Calculated properties

Task: estimate the ωB97M-V//ωB97X-D3(BJ) result for the gas-phase dissociative ionization e⁻ + SbHMe → SbMe⁺ + H + 2 e⁻ (remark: not checked against measurements).
Answer: 0 K thermochemical limit for the reaction 10.51 eV

Q: What does r2SCAN-D4//ωB97X-D3(BJ) give for the gas-phase ion-pair formation e⁻ + tBuOH → (CH3)2COH⁺ + CH3⁻ + e⁻ (parent molecule: tert-butanol) (remark: not checked against measurements)?
A: The 0 K thermochemical limit for the reaction is 9.54 eV.

Q: What does ωB97M-V//ωB97X-D3(BJ) give for the gas-phase ion-pair formation e⁻ + ScCl3(OMe2) → ScCl2(OMe2)⁺ + Cl⁻ + e⁻ (remark: not checked against measurements)?
A: The 0 K thermochemical limit for the reaction is 7.64 eV.

Task: estimate the ωB97M-V//ωB97X-D3(BJ) result for the Nb(SiH₃)Cl₃ + Cl⁻ channel of DEA to gaseous Nb(SiH₃)Cl₄ (remark: not checked against measurements).
Answer: 0 K thermochemical limit for the reaction -0.34 eV

Task: estimate the r2SCAN-D4//ωB97X-D3(BJ) result for the gas-phase dissociative ionization e⁻ + In(acac) → In + acac⁺ (rearranged) + 2 e⁻ (acac: acetylacetonato) (remark: not checked against measurements).
Answer: 0 K thermochemical limit for the reaction 12.29 eV

Q: What does r2SCAN-D4//ωB97X-D3(BJ) give for the gas-phase dissociative ionization e⁻ + 2-C4F8 → CF3CFCFCF2 + F⁺ + 2 e⁻ (parent molecule: (E)-octafluoro-2-butene)?
A: The 0 K thermochemical limit for the reaction is 22.15 eV.

Task: estimate the ωB97M-V//ωB97X-D3(BJ) result for the gas-phase dissociative ionization e⁻ + POI2 → POI⁺ + I + 2 e⁻ (remark: not checked against measurements).
Answer: 0 K thermochemical limit for the reaction 10.01 eV

Task: estimate the B2GP-PLYP-D3(BJ)//ωB97X-D3(BJ) result for the gas-phase dissociative ionization e⁻ + Zr(NH2)(NMe2)2 → Zr(NH2)(NMe2) + NMe2⁺ + 2 e⁻ (remark: not checked against measurements; a ground state's spin is unsure; the ion is taken intact, though it has a lower isomer).
Answer: 0 K thermochemical limit for the reaction 12.92 eV

Task: estimate the ωB97M-V//ωB97X-D3(BJ) result for electron-impact cracking of FeCl₂ gas to FeCl⁺ + Cl + 2e⁻ (remark: not checked against measurements).
Answer: 0 K thermochemical limit for the reaction 12.63 eV

Q: What does ωB97M-V//ωB97X-D3(BJ) give for O⁺ fragment ion production via e⁻ + IrO₂I → IrOI + O⁺ + 2e⁻ in the gas phase (remark: not checked against measurements; includes a large, rough spin-orbit shift; a ground state's spin is unsure; spin-contaminated)?
A: The 0 K thermochemical limit for the reaction is 18.73 eV.

Q: What does B2GP-PLYP-D3(BJ)//ωB97X-D3(BJ) give for the gas-phase dissociative ionization e⁻ + ScH(NHMe)2 → Sc(NHMe)2 + H⁺ + 2 e⁻ (remark: not checked against measurements)?
A: The 0 K thermochemical limit for the reaction is 16.68 eV.

Q: What does r2SCAN-D4//ωB97X-D3(BJ) give for the gas-phase ion-pair formation e⁻ + NEt3 → NEt2⁺ (rearranged) + C2H5⁻ + e⁻ (parent molecule: triethylamine) (remark: not checked against measurements)?
A: The 0 K thermochemical limit for the reaction is 8.40 eV.

Task: estimate the CCSD(T)//ωB97X-D3(BJ) result for the reaction CrO₂Cl(NH₂)(g) + e⁻ → CrO₂Cl(g) + NH₂⁺(g) + 2e⁻ (remark: not checked against measurements; some of this molecule's thresholds have a large triples correction; spin-contaminated).
Answer: 0 K thermochemical limit for the reaction 14.57 eV

Task: estimate the PBE0-D3(BJ)//ωB97X-D3(BJ) result for the gas-phase ion-pair formation e⁻ + Cu(NH2) → Cu⁺ + NH2⁻ + e⁻ (remark: not checked against measurements).
Answer: 0 K thermochemical limit for the reaction 9.84 eV

Task: estimate the ωB97M-V//ωB97X-D3(BJ) result for the gas-phase ion-pair formation e⁻ + HfF3 → HfF2⁺ + F⁻ + e⁻ (remark: not checked against measurements).
Answer: 0 K thermochemical limit for the reaction 11.02 eV

Q: What does CCSD(T)//ωB97X-D3(BJ) give for dissociative electron attachment to gas-phase SiF(NH₂)₃ forming NH₂⁻ and SiF(NH₂)₂ (remark: not checked against measurements)?
A: The 0 K thermochemical limit for the reaction is 4.20 eV.

Q: What does r2SCAN-D4//ωB97X-D3(BJ) give for the reaction W(CO)₄(PH₃)(g) + e⁻ → W(CO)₄(g) + PH₃⁺(g) + 2e⁻ (remark: not checked against measurements)?
A: The 0 K thermochemical limit for the reaction is 11.30 eV.

Task: estimate the r2SCAN-D4//ωB97X-D3(BJ) result for the gas-phase dissociative electron attachment e⁻ + AlMe2(NHtBu) → AlMe(NHtBu) + CH3⁻ (remark: not checked against measurements).
Answer: 0 K thermochemical limit for the reaction 3.38 eV

Task: estimate the CCSD(T)//ωB97X-D3(BJ) result for the gas-phase dissociative electron attachment e⁻ + InMe(nPr) → In(nPr)⁻ + CH3 (remark: not checked against measurements).
Answer: 0 K thermochemical limit for the reaction 0.88 eV

Q: What does B2GP-PLYP-D3(BJ)//ωB97X-D3(BJ) give for the gas-phase dissociative ionization e⁻ + iPrOH → OiPr + H⁺ + 2 e⁻ (parent molecule: isopropanol) (remark: this method's mean absolute error is over its lab check's limit)?
A: The 0 K thermochemical limit for the reaction is 17.98 eV.

Q: What does ωB97M-V//ωB97X-D3(BJ) give for dissociative ionization of gaseous BCl by electron impact to form B⁺ + Cl + 2 e⁻ (remark: not checked against measurements)?
A: The 0 K thermochemical limit for the reaction is 13.59 eV.

Q: What does ωB97M-V//ωB97X-D3(BJ) give for the gas-phase dissociative ionization e⁻ + GaMe2(acac) → GaMe2 + acac⁺ (rearranged) + 2 e⁻ (acac: acetylacetonato) (remark: not checked against measurements)?
A: The 0 K thermochemical limit for the reaction is 12.95 eV.

Q: What does r2SCAN-D4//ωB97X-D3(BJ) give for the gas-phase dissociative electron attachment e⁻ + Ti(MeCp)Br3 → TiBr3⁻ + MeCp (remark: not checked against measurements)?
A: The 0 K thermochemical limit for the reaction is 1.19 eV.

Q: What does B2GP-PLYP-D3(BJ)//ωB97X-D3(BJ) give for the gas-phase ion-pair formation e⁻ + Si(vinyl)3 → Si(vinyl)2⁺ + C2H3⁻ + e⁻ (remark: not checked against measurements)?
A: The 0 K thermochemical limit for the reaction is 9.93 eV.